Crystal  System  Theory  Remark  E_ad (negative values indicate attraction to the surface) [eV]
TaF5 on α-cristobalite SiO2(101) with 4.9 single silanols per nm²  coverage 0.61 × 10¹⁴ cm⁻², molecular state  RPBE-D3//r2SCAN+rVV10  the same calculation in r2SCAN+rVV10 missed its lab check; counts from the monomer, though the vapour can be largely dimers  -0.97
NF3 adsorption on OH- and H-covered Si(100)-2×1, one OH and one H per dimer, all OH on the same side of the row  coverage 0.85 × 10¹⁴ cm⁻², molecular state  HSE06-D3//r2SCAN+rVV10  not checked against measurements; at best metastable, as a reacted form is lower in r2SCAN+rVV10  -0.11